Relaxed structures from a DFT study of Cu substituting for Si at the coincidence interface of Si-terminated CoSi2(111) with N-terminated wurtzite AlN(000-1)

They can include metastable forms and reference structures, such as a clean host or a free molecule. Learned potentials proposed many of the starting structures, and made any amorphous part.

A slab (Al52Co36CuN52Si71, net moment 6.9 μB), relaxed in r2SCAN with the first 53 atoms held:
212
Lattice="11.2757 0 0 -5.6379 9.765 0 0 0 33.66" pbc="T T F"
N 0.176 6.709 13.651
N 9.715 0.719 13.846
N 4.488 2.232 13.799
N 7.559 2.936 13.782
N -0.649 3.712 13.794
N 2.351 4.533 13.793
N 5.415 5.24 13.789
N -2.798 5.924 13.778
N 3.19 7.514 13.79
N 6.253 8.213 13.85
N -2.012 8.928 13.806
N 0.988 9.7 13.783
N 1.488 1.466 13.862
Al 6.229 1.706 14.346
Al 3.259 0.918 14.441
Al 9.303 2.517 14.44
Al 4.09 4 14.354
Al 7.144 4.7 14.353
Al -1.04 5.482 14.376
Al 1.856 6.281 14.371
Al 4.889 6.96 14.434
Al -0.272 8.388 14.364
Al 1.117 3.248 14.46
Al -3.301 7.631 14.463
Al 2.716 9.279 14.459
Al 0.179 0.21 14.569
Si 2.111 7.807 16.637
Si -1.71 7.852 16.642
Si 2.057 1.276 16.737
Si 9.616 1.294 16.721
Si 0.177 4.501 16.654
Si 5.817 7.832 16.716
Si 5.848 1.311 16.752
Si 3.943 4.515 16.758
Si 7.682 4.557 16.756
Co 0.189 6.721 16.759
Co 0.189 0.208 17.189
Co 3.943 0.233 17.203
Co 7.775 0.165 17.151
Co -1.701 3.445 17.211
Co 1.996 3.418 17.222
Co 3.966 6.725 17.178
Co -3.564 6.808 17.154
Co 5.824 3.458 17.36
Si -1.681 5.663 17.95
Si 2.048 5.628 17.963
Si 0.211 8.884 17.974
Si 7.712 2.344 18.084
Si 0.158 2.354 18.128
Si 3.924 2.384 18.12
Si 5.842 5.656 18.052
Si -3.567 8.929 18.094
Si 3.972 8.88 18.094
Cu 5.867 3.449 5.298
N 6.234 1.813 6.448
N 4.159 3.942 6.427
N 7.047 4.636 6.448
N -1.129 5.458 6.538
N 4.938 6.969 6.545
N -0.255 8.489 6.537
N 0.18 0.201 6.621
N 3.218 0.95 6.571
N 9.3 2.468 6.576
N 1.072 3.209 6.604
N 1.917 6.214 6.598
N -3.3 7.688 6.597
N 2.766 9.25 6.599
Al 6.62 0.03 6.848
Al -2.88 5.868 6.844
Al -0.715 3.723 6.923
Al 2.452 4.439 6.888
Al 0.125 6.738 6.901
Al -1.969 8.992 6.923
Al 9.715 0.769 6.976
Al 1.534 1.432 6.977
Al 4.478 2.189 7.003
Al 7.61 2.943 7.031
Al 5.361 5.263 6.997
Al 3.263 7.475 6.952
Al 6.202 8.171 6.964
N 2.367 4.46 8.847
N -2.888 5.957 8.836
N 1.054 9.763 8.839
N 9.733 0.688 8.912
N 1.464 1.463 8.913
N 4.511 2.209 8.941
N -0.655 3.706 8.89
N 5.378 5.221 8.937
N 0.194 6.717 8.867
N 3.194 7.492 8.891
N 6.261 8.238 8.906
N -2.008 8.95 8.89
N 7.562 2.964 8.953
Al -1.129 5.463 9.327
Al -0.249 8.484 9.331
Al 3.208 0.942 9.403
Al 6.25 1.722 9.43
Al 9.312 2.46 9.402
Al 1.062 3.22 9.422
Al 4.091 3.964 9.43
Al 7.111 4.715 9.425
Al 1.918 6.215 9.384
Al 4.943 6.984 9.395
Al -3.293 7.702 9.414
Al 2.764 9.239 9.418
Al 0.183 0.207 9.458
N 9.31 2.457 11.346
N -1.124 5.453 11.272
N 1.928 6.223 11.299
N 4.943 6.992 11.344
N -3.3 7.7 11.346
N -0.264 8.481 11.279
N 2.769 9.244 11.344
N 0.182 0.209 11.383
N 3.202 0.945 11.355
N 6.242 1.708 11.36
N 1.073 3.215 11.351
N 4.08 3.976 11.36
N 7.126 4.715 11.354
Al 0.174 6.718 11.758
Al 9.722 0.713 11.907
Al 1.483 1.46 11.916
Al 4.498 2.211 11.864
Al 7.566 2.952 11.852
Al -0.669 3.719 11.851
Al 2.349 4.49 11.875
Al 5.392 5.237 11.858
Al -2.832 5.953 11.858
Al 3.205 7.491 11.857
Al 6.252 8.22 11.909
Al -1.996 8.951 11.856
Al 1.023 9.712 11.861
Si 7.718 0.202 19.546
Si -3.569 6.734 19.539
Si 0.19 6.718 19.489
Si 3.954 6.72 19.545
Si 0.188 0.208 19.58
Si 3.944 0.218 19.564
Si -1.696 3.457 19.566
Si 2.054 3.456 19.578
Si 5.826 3.465 19.631
Co -1.669 5.648 20.231
Co 2.05 5.648 20.24
Co 0.192 8.864 20.229
Co 7.715 2.364 20.344
Co 5.834 5.652 20.323
Co -3.568 8.893 20.342
Co 3.948 8.885 20.34
Co 0.181 2.374 20.366
Co 3.935 2.376 20.365
Si 2.064 1.292 21.117
Si 5.829 1.269 21.072
Si 9.586 1.287 21.114
Si 0.187 4.556 21.086
Si 3.939 4.569 21.075
Si 7.724 4.561 21.07
Si -1.682 7.802 21.074
Si 2.064 7.8 21.077
Si 5.831 7.803 21.104
Si 7.715 2.381 22.643
Si -1.682 5.641 22.572
Si 2.07 5.64 22.579
Si 5.834 5.639 22.623
Si -3.565 8.889 22.646
Si 0.195 8.883 22.557
Si 3.956 8.887 22.645
Si 0.193 2.383 22.669
Si 3.949 2.382 22.656
Co 2.081 1.289 23.421
Co 5.832 1.281 23.366
Co 9.581 1.287 23.418
Co 0.193 4.574 23.384
Co 3.945 4.562 23.378
Co 7.722 4.559 23.372
Co -1.677 7.801 23.363
Co 2.066 7.802 23.366
Co 5.834 7.802 23.407
Si -1.679 3.474 24.145
Si 2.067 3.476 24.147
Si 5.834 3.46 24.133
Si 0.195 6.732 24.15
Si 0.193 0.208 24.162
Si 3.966 0.196 24.152
Si 7.698 0.195 24.151
Si -3.547 6.724 24.153
Si 3.939 6.726 24.152
Si 2.119 1.268 25.717
Si 5.833 1.302 25.658
Si 9.551 1.268 25.715
Si 0.196 4.602 25.689
Si 3.95 4.554 25.683
Si 7.719 4.553 25.678
Si -1.686 7.8 25.654
Si 2.08 7.799 25.656
Si 5.835 7.807 25.706
Co 0.197 0.224 26.442
Co 4.012 0.176 26.431
Co 7.657 0.177 26.43
Co -1.671 3.459 26.427
Co 2.064 3.459 26.429
Co 5.835 3.472 26.424
Co -3.56 6.719 26.447
Co 3.955 6.72 26.447
Co 0.196 6.784 26.432
Si 3.941 2.394 27.048
Si 7.729 2.395 27.049
Si 0.196 2.387 27.063
Si -1.682 5.608 27.064
Si 2.074 5.609 27.063
Si 5.837 5.632 27.096
Si -3.578 8.9 27.067
Si 3.971 8.9 27.066

A slab (Al52Co36CuN52Si71, net moment 7 μB), relaxed in r2SCAN with the first 53 atoms held:
212
Lattice="11.2757 0 0 -5.6379 9.765 0 0 0 33.66" pbc="T T F"
N 0.176 6.709 13.651
N 9.715 0.719 13.846
N 4.488 2.232 13.799
N 7.559 2.936 13.782
N -0.649 3.712 13.794
N 2.351 4.533 13.793
N 5.415 5.24 13.789
N -2.798 5.924 13.778
N 3.19 7.514 13.79
N 6.253 8.213 13.85
N -2.012 8.928 13.806
N 0.988 9.7 13.783
N 1.488 1.466 13.862
Al 6.229 1.706 14.346
Al 3.259 0.918 14.441
Al 9.303 2.517 14.44
Al 4.09 4 14.354
Al 7.144 4.7 14.353
Al -1.04 5.482 14.376
Al 1.856 6.281 14.371
Al 4.889 6.96 14.434
Al -0.272 8.388 14.364
Al 1.117 3.248 14.46
Al -3.301 7.631 14.463
Al 2.716 9.279 14.459
Al 0.179 0.21 14.569
Si 2.111 7.807 16.637
Si -1.71 7.852 16.642
Si 2.057 1.276 16.737
Si 9.616 1.294 16.721
Si 0.177 4.501 16.654
Si 5.817 7.832 16.716
Si 5.848 1.311 16.752
Si 3.943 4.515 16.758
Si 7.682 4.557 16.756
Co 0.189 6.721 16.759
Co 0.189 0.208 17.189
Co 3.943 0.233 17.203
Co 7.775 0.165 17.151
Co -1.701 3.445 17.211
Co 1.996 3.418 17.222
Co 3.966 6.725 17.178
Co -3.564 6.808 17.154
Co 5.824 3.458 17.36
Si -1.681 5.663 17.95
Si 2.048 5.628 17.963
Si 0.211 8.884 17.974
Si 7.712 2.344 18.084
Si 0.158 2.354 18.128
Si 3.924 2.384 18.12
Si 5.842 5.656 18.052
Si -3.567 8.929 18.094
Si 3.972 8.88 18.094
Cu 3.577 5.667 5.251
N 4.044 4.051 6.434
N 1.998 6.186 6.44
N 4.895 6.922 6.413
N 3.212 0.971 6.493
N 9.274 2.464 6.495
N -1.093 5.464 6.54
N -0.247 8.459 6.533
N 0.161 0.185 6.597
N 6.22 1.742 6.605
N 1.032 3.187 6.648
N 7.126 4.728 6.641
N -3.3 7.725 6.587
N 2.768 9.239 6.634
Al 4.426 2.267 6.85
Al 0.218 6.706 6.822
Al 9.699 0.782 6.946
Al -0.754 3.712 6.897
Al -2.783 5.96 6.942
Al 6.177 8.149 6.895
Al -1.952 9.024 6.884
Al 0.992 9.706 6.948
Al 1.529 1.411 6.951
Al 7.608 2.955 6.95
Al 2.332 4.46 7.048
Al 5.372 5.227 7.01
Al 3.223 7.471 7.008
N 0.22 6.714 8.85
N 9.729 0.693 8.895
N 1.463 1.451 8.897
N 4.516 2.237 8.857
N 7.543 2.97 8.905
N -0.665 3.696 8.883
N 2.346 4.451 8.941
N 5.385 5.225 8.931
N -2.864 5.976 8.885
N 3.22 7.487 8.919
N 6.242 8.215 8.855
N -2.009 8.96 8.865
N 1.052 9.751 8.888
Al -1.095 5.463 9.325
Al -0.261 8.462 9.328
Al 0.178 0.197 9.431
Al 3.219 0.957 9.361
Al 6.234 1.729 9.415
Al 9.298 2.459 9.382
Al 1.041 3.196 9.443
Al 4.088 3.964 9.437
Al 7.125 4.721 9.428
Al 1.922 6.222 9.409
Al 4.951 6.981 9.436
Al -3.298 7.726 9.407
Al 2.778 9.239 9.432
N 3.209 0.955 11.331
N 6.235 1.714 11.346
N 9.298 2.456 11.333
N -1.115 5.452 11.273
N 1.931 6.231 11.318
N -3.305 7.711 11.339
N -0.271 8.476 11.278
N 0.182 0.203 11.366
N 1.062 3.203 11.365
N 4.088 3.974 11.362
N 7.129 4.713 11.351
N 4.951 6.987 11.358
N 2.774 9.245 11.352
Al -2.826 5.959 11.849
Al 0.175 6.719 11.766
Al 9.724 0.715 11.905
Al 1.485 1.453 11.911
Al 4.498 2.211 11.872
Al 7.562 2.95 11.857
Al -0.676 3.716 11.854
Al 2.345 4.487 11.867
Al 5.398 5.231 11.869
Al 3.207 7.493 11.867
Al 6.254 8.224 11.92
Al -1.997 8.96 11.851
Al 1.02 9.712 11.852
Si 7.718 0.202 19.546
Si -3.569 6.734 19.539
Si 0.19 6.718 19.49
Si 3.954 6.72 19.545
Si 0.188 0.208 19.58
Si 3.943 0.217 19.564
Si -1.696 3.456 19.566
Si 2.053 3.456 19.579
Si 5.826 3.465 19.631
Co -1.669 5.648 20.23
Co 2.049 5.648 20.24
Co 0.192 8.864 20.229
Co 7.715 2.364 20.344
Co 5.833 5.652 20.323
Co -3.568 8.893 20.342
Co 3.948 8.885 20.34
Co 0.181 2.374 20.366
Co 3.935 2.376 20.365
Si 2.064 1.292 21.117
Si 5.828 1.269 21.073
Si 9.586 1.287 21.114
Si 0.187 4.556 21.086
Si 3.939 4.568 21.075
Si 7.724 4.56 21.07
Si -1.682 7.801 21.074
Si 2.064 7.8 21.077
Si 5.831 7.803 21.104
Si 7.714 2.381 22.643
Si -1.682 5.641 22.572
Si 2.07 5.639 22.578
Si 5.833 5.639 22.623
Si -3.565 8.889 22.646
Si 0.195 8.882 22.557
Si 3.956 8.886 22.645
Si 0.193 2.382 22.669
Si 3.949 2.382 22.656
Co 2.081 1.289 23.421
Co 5.832 1.28 23.366
Co 9.58 1.287 23.418
Co 0.193 4.574 23.384
Co 3.945 4.562 23.378
Co 7.722 4.559 23.372
Co -1.677 7.801 23.363
Co 2.066 7.802 23.366
Co 5.834 7.802 23.407
Si -1.68 3.473 24.145
Si 2.067 3.476 24.148
Si 5.834 3.46 24.133
Si 0.193 0.208 24.162
Si 3.966 0.195 24.152
Si 7.697 0.195 24.151
Si -3.548 6.724 24.153
Si 0.195 6.732 24.15
Si 3.939 6.726 24.152
Si 2.118 1.268 25.717
Si 5.833 1.301 25.658
Si 9.55 1.268 25.716
Si 0.196 4.601 25.69
Si 3.949 4.554 25.683
Si 7.718 4.553 25.678
Si -1.687 7.8 25.654
Si 2.079 7.799 25.657
Si 5.835 7.807 25.706
Co 0.196 0.223 26.442
Co 4.011 0.176 26.431
Co 7.656 0.176 26.431
Co -1.672 3.458 26.427
Co 2.063 3.458 26.429
Co 5.835 3.472 26.424
Co -3.561 6.718 26.447
Co 3.955 6.719 26.447
Co 0.196 6.783 26.432
Si 3.941 2.394 27.049
Si 7.728 2.394 27.05
Si 0.195 2.386 27.064
Si -1.682 5.608 27.064
Si 2.073 5.609 27.063
Si 5.836 5.632 27.096
Si -3.578 8.9 27.068
Si 3.971 8.899 27.066

A slab (Al52Co36CuN52Si71, net moment 8 μB), relaxed in r2SCAN with the first 53 atoms held:
212
Lattice="11.2757 0 0 -5.6379 9.765 0 0 0 33.66" pbc="T T F"
N 0.176 6.709 13.651
N 9.715 0.719 13.846
N 4.488 2.232 13.799
N 7.559 2.936 13.782
N -0.649 3.712 13.794
N 2.351 4.533 13.793
N 5.415 5.24 13.789
N -2.798 5.924 13.778
N 3.19 7.514 13.79
N 6.253 8.213 13.85
N -2.012 8.928 13.806
N 0.988 9.7 13.783
N 1.488 1.466 13.862
Al 6.229 1.706 14.346
Al 3.259 0.918 14.441
Al 9.303 2.517 14.44
Al 4.09 4 14.354
Al 7.144 4.7 14.353
Al -1.04 5.482 14.376
Al 1.856 6.281 14.371
Al 4.889 6.96 14.434
Al -0.272 8.388 14.364
Al 1.117 3.248 14.46
Al -3.301 7.631 14.463
Al 2.716 9.279 14.459
Al 0.179 0.21 14.569
Si 2.111 7.807 16.637
Si -1.71 7.852 16.642
Si 2.057 1.276 16.737
Si 9.616 1.294 16.721
Si 0.177 4.501 16.654
Si 5.817 7.832 16.716
Si 5.848 1.311 16.752
Si 3.943 4.515 16.758
Si 7.682 4.557 16.756
Co 0.189 6.721 16.759
Co 0.189 0.208 17.189
Co 3.943 0.233 17.203
Co 7.775 0.165 17.151
Co -1.701 3.445 17.211
Co 1.996 3.418 17.222
Co 3.966 6.725 17.178
Co -3.564 6.808 17.154
Co 5.824 3.458 17.36
Si -1.681 5.663 17.95
Si 2.048 5.628 17.963
Si 0.211 8.884 17.974
Si 7.712 2.344 18.084
Si 0.158 2.354 18.128
Si 3.924 2.384 18.12
Si 5.842 5.656 18.052
Si -3.567 8.929 18.094
Si 3.972 8.88 18.094
N 3.216 0.968 6.537
N 9.28 2.467 6.501
N -1.122 5.465 6.548
N 4.951 6.968 6.501
N -0.26 8.471 6.539
N 0.176 0.207 6.617
N 6.244 1.714 6.627
N 1.04 3.209 6.616
N 4.081 3.968 6.55
N 7.111 4.72 6.625
N 1.91 6.225 6.622
N -3.29 7.731 6.614
N 2.782 9.23 6.614
Al 9.705 0.783 6.947
Al 4.462 2.234 6.927
Al -0.749 3.721 6.897
Al 5.327 5.244 6.912
Al 0.121 6.737 6.909
Al 3.281 7.458 6.939
Al 6.202 8.173 6.949
Al -1.95 9.019 6.909
Al 1.001 9.681 6.95
Al 1.532 1.44 6.964
Al 7.609 2.947 6.953
Al 2.391 4.451 6.957
Al -2.806 5.96 6.951
N 9.731 0.691 8.894
N 1.466 1.464 8.904
N 4.523 2.202 8.908
N 7.544 2.968 8.904
N -0.668 3.696 8.882
N 2.339 4.465 8.897
N 5.394 5.22 8.902
N -2.875 5.973 8.891
N 0.197 6.717 8.889
N 3.206 7.483 8.887
N 6.259 8.24 8.896
N -2.011 8.961 8.888
N 1.062 9.745 8.892
Al -1.113 5.454 9.342
Al -0.262 8.475 9.348
Al 0.181 0.21 9.448
Al 3.212 0.951 9.394
Al 6.247 1.719 9.431
Al 9.299 2.458 9.382
Al 1.045 3.213 9.432
Al 4.093 3.964 9.385
Al 7.111 4.718 9.427
Al 1.918 6.223 9.403
Al 4.954 6.976 9.384
Al -3.296 7.723 9.428
Al 2.784 9.23 9.428
N 3.204 0.952 11.349
N 9.299 2.456 11.333
N 4.084 3.975 11.339
N -1.12 5.448 11.282
N 1.931 6.23 11.313
N 4.948 6.987 11.337
N -0.27 8.48 11.29
N 2.777 9.241 11.35
N 0.181 0.21 11.377
N 6.243 1.711 11.357
N 1.065 3.21 11.358
N 7.126 4.71 11.352
N -3.302 7.707 11.354
Al 0.175 6.718 11.764
Al 9.723 0.715 11.907
Al 1.483 1.459 11.916
Al 4.498 2.216 11.862
Al 7.564 2.951 11.859
Al -0.674 3.714 11.854
Al 2.351 4.488 11.864
Al 5.39 5.232 11.855
Al -2.831 5.955 11.854
Al 3.211 7.489 11.862
Al 6.249 8.222 11.91
Al -1.998 8.958 11.861
Al 1.026 9.711 11.857
Si 7.717 0.201 19.549
Si -3.57 6.735 19.535
Si 0.188 6.722 19.489
Si 3.956 6.721 19.545
Si 0.189 0.206 19.575
Si 3.943 0.217 19.562
Si -1.697 3.458 19.565
Si 2.054 3.456 19.576
Si 5.825 3.465 19.633
Co -1.668 5.651 20.231
Co 2.048 5.651 20.239
Co 0.192 8.866 20.241
Co 7.715 2.363 20.339
Co 5.833 5.653 20.328
Co -3.567 8.893 20.336
Co 3.949 8.883 20.34
Co 0.183 2.374 20.364
Co 3.933 2.376 20.367
Si 2.064 1.29 21.117
Si 5.829 1.272 21.075
Si 9.584 1.286 21.105
Si 0.19 4.559 21.078
Si 3.933 4.569 21.07
Si 7.727 4.559 21.06
Si -1.684 7.803 21.079
Si 2.066 7.798 21.081
Si 5.831 7.807 21.102
Si 7.714 2.375 22.638
Si -1.677 5.638 22.572
Si 2.067 5.64 22.578
Si 5.832 5.639 22.63
Si -3.56 8.889 22.631
Si 0.198 8.882 22.579
Si 3.952 8.886 22.644
Si 0.194 2.38 22.66
Si 3.949 2.378 22.658
Co 2.072 1.289 23.421
Co 5.833 1.281 23.374
Co 9.588 1.29 23.404
Co 0.193 4.559 23.373
Co 3.945 4.559 23.372
Co 7.723 4.554 23.36
Co -1.677 7.8 23.374
Co 2.066 7.802 23.375
Co 5.838 7.807 23.407
Si 0.189 0.209 24.145
Si 3.961 0.199 24.128
Si -1.684 3.471 24.145
Si 5.836 3.465 24.13
Si -3.552 6.715 24.12
Si 3.946 6.724 24.147
Si 7.706 0.201 24.152
Si 2.069 3.474 24.151
Si 0.193 6.721 24.154
Si 2.073 1.312 25.724
Si 5.827 1.285 25.675
Si 9.598 1.29 25.7
Si 0.195 4.555 25.677
Si 3.95 4.552 25.677
Si 7.717 4.562 25.664
Si -1.662 7.792 25.683
Si 2.07 7.804 25.679
Si 5.816 7.798 25.713
Co 0.185 0.215 26.415
Co 3.964 0.21 26.399
Co 7.711 0.22 26.441
Co -1.694 3.463 26.432
Co 2.075 3.484 26.439
Co 5.843 3.461 26.417
Co -3.561 6.713 26.391
Co 0.208 6.713 26.448
Co 3.939 6.712 26.436
Si 0.18 2.402 27.069
Si 3.973 2.395 27.057
Si 7.708 2.385 27.078
Si -1.681 5.618 27.069
Si 2.074 5.638 27.115
Si 5.831 5.614 27.054
Si 0.215 8.892 27.076
Si 3.929 8.891 27.073
Cu -3.559 8.886 27.17

A slab (Al52Co36CuN52Si71, net moment 7 μB), relaxed in r2SCAN with the first 53 atoms held:
212
Lattice="11.2757 0 0 -5.6379 9.765 0 0 0 33.66" pbc="T T F"
N 0.176 6.709 13.651
N 9.715 0.719 13.846
N 4.488 2.232 13.799
N 7.559 2.936 13.782
N -0.649 3.712 13.794
N 2.351 4.533 13.793
N 5.415 5.24 13.789
N -2.798 5.924 13.778
N 3.19 7.514 13.79
N 6.253 8.213 13.85
N -2.012 8.928 13.806
N 0.988 9.7 13.783
N 1.488 1.466 13.862
Al 6.229 1.706 14.346
Al 3.259 0.918 14.441
Al 9.303 2.517 14.44
Al 4.09 4 14.354
Al 7.144 4.7 14.353
Al -1.04 5.482 14.376
Al 1.856 6.281 14.371
Al 4.889 6.96 14.434
Al -0.272 8.388 14.364
Al 1.117 3.248 14.46
Al -3.301 7.631 14.463
Al 2.716 9.279 14.459
Al 0.179 0.21 14.569
Si 2.111 7.807 16.637
Si -1.71 7.852 16.642
Si 2.057 1.276 16.737
Si 9.616 1.294 16.721
Si 0.177 4.501 16.654
Si 5.817 7.832 16.716
Si 5.848 1.311 16.752
Si 3.943 4.515 16.758
Si 7.682 4.557 16.756
Co 0.189 6.721 16.759
Co 0.189 0.208 17.189
Co 3.943 0.233 17.203
Co 7.775 0.165 17.151
Co -1.701 3.445 17.211
Co 1.996 3.418 17.222
Co 3.966 6.725 17.178
Co -3.564 6.808 17.154
Co 5.824 3.458 17.36
Si -1.681 5.663 17.95
Si 2.048 5.628 17.963
Si 0.211 8.884 17.974
Si 7.712 2.344 18.084
Si 0.158 2.354 18.128
Si 3.924 2.384 18.12
Si 5.842 5.656 18.052
Si -3.567 8.929 18.094
Si 3.972 8.88 18.094
Cu 1.469 8.026 5.278
N 1.897 6.309 6.421
N -0.164 8.466 6.442
N 2.703 9.178 6.434
N 3.22 0.969 6.47
N 9.267 2.452 6.502
N 4.96 6.985 6.54
N 0.158 0.214 6.59
N 1.045 3.227 6.59
N 4.065 3.999 6.606
N 7.117 4.732 6.623
N -1.116 5.46 6.585
N -3.262 7.742 6.597
N 6.231 1.74 6.659
Al 9.629 0.711 6.845
Al -1.907 9.033 6.831
Al 1.541 1.443 6.927
Al 4.446 2.198 6.943
Al -0.756 3.706 6.905
Al 2.31 4.581 6.88
Al 7.605 2.963 6.958
Al 5.371 5.291 6.962
Al -2.798 5.964 6.961
Al 0.154 6.69 6.988
Al 3.268 7.466 6.978
Al 6.222 8.19 6.959
Al 1.045 9.736 7.052
N 9.719 0.676 8.844
N 2.346 4.476 8.843
N -1.976 8.956 8.835
N 1.466 1.462 8.875
N 4.511 2.227 8.899
N 7.544 2.969 8.909
N -0.667 3.688 8.883
N 5.384 5.211 8.912
N -2.881 5.974 8.9
N 0.186 6.727 8.923
N 3.219 7.483 8.916
N 6.275 8.246 8.898
N 1.043 9.747 8.945
Al -1.119 5.447 9.348
Al 0.17 0.218 9.423
Al 3.208 0.942 9.364
Al 6.239 1.732 9.445
Al 9.303 2.438 9.362
Al 1.055 3.212 9.407
Al 4.073 3.974 9.417
Al 7.113 4.716 9.434
Al 1.924 6.233 9.395
Al 4.959 6.987 9.392
Al -3.28 7.733 9.417
Al -0.263 8.474 9.405
Al 2.787 9.225 9.428
N 3.204 0.949 11.329
N 9.299 2.449 11.323
N 1.071 3.211 11.342
N 4.077 3.978 11.348
N -1.123 5.442 11.286
N 1.931 6.224 11.31
N 4.957 6.986 11.342
N -3.294 7.715 11.346
N -0.275 8.48 11.318
N 0.178 0.215 11.362
N 6.236 1.719 11.364
N 7.124 4.711 11.355
N 2.779 9.243 11.354
Al -0.674 3.707 11.846
Al 0.174 6.71 11.765
Al 9.723 0.713 11.908
Al 1.482 1.459 11.905
Al 4.492 2.215 11.867
Al 7.567 2.952 11.859
Al 2.344 4.489 11.873
Al 5.392 5.234 11.863
Al -2.831 5.958 11.853
Al 3.213 7.488 11.856
Al 6.253 8.227 11.903
Al -2.001 8.962 11.874
Al 1.028 9.715 11.859
Si 7.718 0.202 19.546
Si -3.569 6.734 19.539
Si 0.19 6.718 19.489
Si 3.954 6.72 19.545
Si 0.188 0.208 19.58
Si 3.944 0.217 19.564
Si -1.696 3.456 19.566
Si 2.053 3.456 19.579
Si 5.826 3.465 19.631
Co -1.669 5.648 20.23
Co 2.049 5.648 20.24
Co 0.192 8.864 20.229
Co 7.715 2.364 20.344
Co 5.833 5.652 20.323
Co -3.568 8.893 20.342
Co 3.948 8.885 20.34
Co 0.181 2.374 20.366
Co 3.935 2.376 20.365
Si 2.064 1.292 21.117
Si 5.828 1.269 21.072
Si 9.586 1.287 21.114
Si 0.187 4.556 21.086
Si 3.939 4.568 21.075
Si 7.724 4.56 21.07
Si -1.682 7.801 21.074
Si 2.064 7.8 21.077
Si 5.831 7.803 21.104
Si 7.714 2.381 22.643
Si -1.682 5.641 22.572
Si 2.07 5.639 22.578
Si 5.833 5.639 22.623
Si -3.565 8.889 22.646
Si 0.195 8.882 22.557
Si 3.956 8.886 22.645
Si 0.193 2.382 22.669
Si 3.949 2.382 22.656
Co 2.081 1.288 23.421
Co 5.832 1.28 23.366
Co 9.58 1.287 23.418
Co 0.193 4.574 23.384
Co 3.945 4.562 23.378
Co 7.722 4.559 23.372
Co -1.677 7.801 23.363
Co 2.066 7.802 23.366
Co 5.834 7.801 23.407
Si -1.68 3.473 24.145
Si 2.067 3.476 24.147
Si 5.834 3.46 24.133
Si 0.193 0.208 24.162
Si 3.966 0.195 24.152
Si 7.697 0.195 24.151
Si -3.548 6.724 24.153
Si 0.195 6.732 24.15
Si 3.939 6.726 24.153
Si 2.118 1.268 25.717
Si 5.833 1.301 25.658
Si 9.55 1.268 25.716
Si 0.196 4.601 25.69
Si 3.949 4.554 25.683
Si 7.718 4.553 25.678
Si -1.687 7.8 25.654
Si 2.079 7.799 25.656
Si 5.835 7.807 25.706
Co 0.196 0.223 26.442
Co 4.012 0.176 26.431
Co 7.656 0.176 26.431
Co -1.672 3.458 26.427
Co 2.064 3.458 26.429
Co 5.835 3.472 26.424
Co -3.56 6.718 26.448
Co 3.955 6.719 26.447
Co 0.196 6.783 26.433
Si 3.941 2.393 27.049
Si 7.728 2.394 27.05
Si 0.196 2.386 27.063
Si -1.682 5.607 27.064
Si 2.073 5.609 27.063
Si 5.836 5.632 27.096
Si -3.578 8.9 27.068
Si 3.971 8.899 27.067
